Calculated properties

When SeOCl2 [P21/m] (at 0.5 GPa) is calculated with HSE06+D3(BJ), the calculated smallest valence-to-conduction band gap at the same k-point is 4.363 eV and the median of the optical transition energies is 7.814 eV.
We ran HSE06 on Pb2HgSn3S6 [C2/m] (remark: doubtful) and found that its hole conductivity effective mass (directional harmonic mean) is 0.348 m0.
When MnFeCo3Ni3 [C2/m] is calculated with vdW-DF2, the near-Fermi-level density of states (DOS, window half-width ≈ 0.4 eV) is 1.273 states/eV per atom, the spin polarization near E_F is -25.39 % and the largest local spin magnetic moment μ_spin is 2.986 μB.
We ran HSE06 on TaTi3Si4C8 [R3m] (at 4 GPa) and found that its near-Fermi-level density of states (DOS, window half-width ≈ 0.4 eV) is 0.125 states/eV per atom.
We ran r²SCAN on La4Zn4SiGe3 [C2] and found that its near-Fermi-level density of states (DOS, window half-width ≈ 0.4 eV) is 0.484 states/eV per atom, its arithmetic mean of the Voigt and Reuss shear moduli is 55.67 GPa, its VRH-averaged elastic modulus E is 134.0 GPa, its Poisson's ratio (Voigt–Reuss–Hill average) is 0.203, its speed of sound (longitudinal, polycrystalline) is 4.827 km s⁻¹ and its S-wave velocity of the polycrystalline material is 2.945 km s⁻¹.
We ran PBEsol on Ag3CuBr8 [R-3m] (at 2 GPa) and found that its volume is 23.4 Å3/atom.
We ran r²SCAN on PdNi7Si8 [Cm] and found that its minimum first-shell distance around Ni is 2.248 Å and its maximum first-shell Ni–neighbour separation r_max is 2.722 Å.
We ran PBEsol on Cs3Au2I [P4/mmm] and found that its volume is 39.5 Å3/atom.
We ran r²SCAN on Ni2AgS4 [P2/m] and found that its minimum first-shell distance around S is 2.182 Å and its maximum first-shell S–neighbour separation r_max is 2.779 Å.
When TiPtAl2 [P4/mmm] (at the lattice parameters of TiNiAl2) is calculated with HSE06, the calculated bandgap energy is 0.00 eV.
We ran PBEsol on SrTlO6I [P312] (remark: doubtful: two programs disagree under PBEsol) and found that its ΔH_f is -1.25 eV per atom.
We ran HSE06 on Sn3P4 [P-43m] and found that its volume is 25.0 Å3/atom.
We ran r²SCAN on AgInTeS [I212121] (+2% uniaxial strain along [100]) and found that its calculated bandgap energy is 0.68 eV.
We ran MACE-MPA-0+D3(BJ) (machine-learned potential) on Ga2Al4P3As3 [Pm] and found that its bulk modulus K is 90 GPa.
When Ta [Cccm] is calculated with PBEsol, the near-Fermi-level density of states (DOS, window half-width ≈ 0.2 eV) is 0.830 states/eV per atom, the arithmetic mean of the Voigt and Reuss shear moduli is 65.95 GPa, the VRH-averaged elastic modulus E is 178.6 GPa, the Poisson's ratio (Voigt–Reuss–Hill average) is 0.354, the speed of sound (longitudinal, polycrystalline) is 4.191 km s⁻¹ and the S-wave velocity of the polycrystalline material is 1.991 km s⁻¹. As measured, Ta (Im-3m) has a Young's modulus of 185 GPa (annealed) and a transverse speed of sound of 2090 m/s, or 2.09 km/s (isotropic, derived from tabulated elastic moduli). As measured, Ta (bcc (A2), Im-3m) has a shear modulus of 69 GPa and a longitudinal speed of sound of 4240 m/s. As measured, Ta (body-centered cubic, Im-3m) has a Poisson's ratio of 0.35.
When HfSn2 [Cmcm] (+1.5% shear strain between [001] and [010]) is calculated with r²SCAN, the average nearest-neighbor distance ⟨d_NN⟩ is 2.958 Å, the minimum first-shell distance around Hf is 2.991 Å and the maximum first-shell Hf–neighbour separation r_max is 3.369 Å.